First-principles data

Within LAK on r²SCAN geometries, an O atom (bonded to 2 In, 1 Ga and 1 Zn; 2.79 Å from the defect) at interstitial H (charge -1; as a hydroxyl; nearest metals In at 2.5 Å, In at 2.7 Å, Zn at 2.8 Å, In at 2.8 Å and In at 3.1 Å) in amorphous InGaZnO4 of low density (5.24 g/cm³) (remark: such values missed their lab check; a learned potential made the glass; metals trap two of the electrons, and in HSE06 such forms are almost never as stable as charge +1; includes a lasting rearrangement of the glass) is found to have a quadrupole coupling C_Q of ¹⁷O of 2.67 MHz.